Calculated properties

We ran r2SCAN+rVV10 on ZnIn2SnAs4 in #121 and found that its rate of change of the top mode's frequency with pressure is 5.4 cm-1/GPa, its Grueneisen coefficient of the highest-lying vibrational mode is 1.42, its minimum phonon Gruneisen parameter with a low-frequency cutoff of 50 cm-1 is -2.0 and its bulk modulus is 62 GPa.
When Y3Ag2Al7 in #166 is calculated with r²SCAN, the rate of change of the top mode's frequency with pressure is 7.8 cm-1/GPa, the Grueneisen coefficient of the highest-lying vibrational mode is 1.74, the minimum phonon Gruneisen parameter with a low-frequency cutoff of 50 cm-1 is 1.02 and the bulk modulus is 92 GPa.
We ran r²SCAN on BaNiGe in #62 and found that its rate of change of the top mode's frequency with pressure is 5.6 cm-1/GPa, its Grueneisen coefficient of the highest-lying vibrational mode is 0.80, its minimum phonon Gruneisen parameter with a low-frequency cutoff of 50 cm-1 is -0.2 and its bulk modulus is 45 GPa.
We ran r²SCAN on Cu3MoS4 in #215 and found that its rate of change of the top mode's frequency with pressure is -1.2 cm-1/GPa, its Grueneisen coefficient of the highest-lying vibrational mode is -0.12, its minimum phonon Gruneisen parameter with a low-frequency cutoff of 50 cm-1 is -0.3 and its bulk modulus is 41 GPa.